Simulation summary

amorphous AlF3 (a-AlF3), top Al atom (originally bonded to 5 F) carrying 3 Br (the surface has 3 F fewer), 1.39 nm² surface cell by r2SCAN+rVV10 (remark: a state may be metastable; one site of one small amorphous model) -> atomic charge of Al from Bader analysis 2.50 e, combined Bader charge of the ligands -2.30 e, outward movement of the Al atom 0.52 Å, minimum Al-surface bond length 1.84 Å, Nb(Al–surface), remaining 2